At the DFT (r2SCAN) level, Ga₄Al₂Sb₂PN₃ in Pm (remark: doubtful: it includes the strain energy of another functional's geometry) shows an enthalpy of mixing ΔH_mix from the Pm end members Ga₄Al₂P₃N₃ and Ga₄Al₂Sb₃N₃ of 112.4 meV/atom.